First-principles data

We ran r2SCAN+U on Ca4Fe14O25 (R32) and found that its enthalpy of formation is -2.00 eV per atom.
When Zn3Ga6Al4Ge3P16 (P-43n) is calculated with r2SCAN+rVV10, the Wulff-averaged surface energy is 1.10 J m-2, the percentage area of the main crystallographic form in the equilibrium habit is 93 %, the degree of flatness of the equilibrium particle shape is 1, the elongation of the Wulff shape is 1, the sphericity (Wulff construction) is 0.92 and the formation energy of a 5 nm nanoparticle is -0.296 eV per atom.
We ran r2SCAN on the (001) surface of NaLuPt6Ag2B2 (Amm2) and found that its E_surf is 0.74 J m-2.
We ran HSE06 on CaMg2Al6O12 (P-6) and found that its theoretical smallest valence-to-conduction band separation at the same k-point is 5.16 eV, its crystallographic density D_x is 3.97 g/cm3 and its formation energy ΔE_cp relative to the most competing phases is 76 meV per atom.
When the (301) surface of CdZn2F6 (Pnma) is calculated with r2SCAN, the ionisation energy is 8.06 eV.
We ran r2SCAN on NaSc6OsBr12 (R-3) and found that its modulus of rigidity (G) is 16 GPa and its Young's modulus E is 38 GPa.
When Mo3Ge2Si4 (I4/mmm) is calculated with r2SCAN, the bulk modulus B is 202 GPa.
When a substitutional N impurity at the Se site in MgBe4TeSe4 (Cc) is calculated with the study of a defect (r2SCAN+rVV10, against HSE06's band edges, with one trapped carrier's self-interaction removed), the ΔH_f of the defect at E_F = E_VBM + E_g/2 in its most favorable growth limit is 0.77 eV.
When Bi2O(SeO3)(SeO4) (P21/c) is calculated with HSE06+D3, the volume per atom is 14.2 Å³ per atom.
When the (0001) surface of Ti2TaSn2C2 (R-3m) (slab: large) is calculated with RPBE, the RPBE adsorption energy of CO is -0.01 eV.
We ran r2SCAN on the (0001) surface of LaAl3 (P6_3/mmc) and found that its E_surf is 1.07 J m-2.
When Y2Se3 (Pnma) is calculated with r2SCAN+rVV10, the volume per atom is 24.3 Å³ per atom.